| Formula | Symmetry | Method | ΔEf [eV per atom] | expt. |
|---|---|---|---|---|
| ordered Na0.25Li0.75Cl | P-43m | DFT (PBE) | -1.8 | - |
| BaMgOTe | P63mc | HSEsol | -2.1 | - |
| lithium orthosilicate (Li4SiO4) | P-421c | HSE06 hybrid DFT | -2.4 | Li4SiO4 (P21/m): formation enthalpy -552.5 kcal/mol (298 K, crystalline, from the elements) |
| Cs4Pb5 | I4 | r2SCAN meta-GGA | -0.3 | - |
| rubidium ozonide (RbO3) | P21/c | r2SCAN meta-GGA | -0.7 | - |
| Cr2Ta4O13 | C2/m | DFT (PBE) | -2.5 | - |
| Y2Hf2O7 | Cmcm | r2SCAN meta-GGA | -3.8 | - |
| Gd2NiAu | Fm-3m | DFT (PBE) | -0.5 | - |
| In6W5O24 | P2 | r2SCAN meta-GGA | -2.0 | - |
| Na3Mn4P4 | P4mm | r2SCAN meta-GGA | -0.6 | - |
| Ni2IrSi | I4/mcm | r2SCAN meta-GGA | -0.4 | - |
| TcO3·H2O | Cm | r2SCAN meta-GGA | -1.2 | - |
| K2NaInF6 | Fm-3m | HSE06 hybrid DFT | -2.8 | - |
| Y2NiIr6 | R-3m | r2SCAN meta-GGA | -0.6 | - |
| SnNbO3 | P-1 | r2SCAN+rVV10 | -2.2 | - |
| PdPtS2 | Pmna | r2SCAN meta-GGA | -0.5 | - |